DFT (r2SCAN) predicts that the (0001) rhombohedral Al3Gd surface (R-3m) (Gd termination above 3 Al) has a displacement of surface gadolinium atoms away from the middle of the slab of 0.03 Å.

hybrid DFT (HSE06) gives O vacancy in SrSiO3 (Pm-3m) (remark: further charges may be stable) a (+2/+1) CTL above the VBM of 3.37 eV, a (+2/+1) CTL below the CBM of 1.34 eV, a (+1/0) CTL above the VBM of 3.50 eV and a (+1/0) CTL below the CBM of 1.21 eV.

r²SCAN with HSE06 band edges gives the H interstitial (H_i) in orthorhombic boron (B) (Pnnm) a (+1/0) CTL above the VBM of 2.17 eV, a (+1/0) CTL below the CBM of 0.04 eV, a (0/-1) CTL above the VBM of 2.18 eV and a (0/-1) CTL below the CBM of 0.03 eV.

DD-RSH-CAM predicts that N replacing O (NO) in monoclinic BaGa2Ge2O8 (P2_1/c) (on the 4e position, fractional coordinates 0.01, 0.08, 0.3) has a (+3/+2) CTL above the VBM of 2.74 eV, a (+3/+2) CTL below the CBM of 5.07 eV, a (0/-1) CTL above the VBM of 5.26 eV and a (0/-1) CTL below the CBM of 2.55 eV.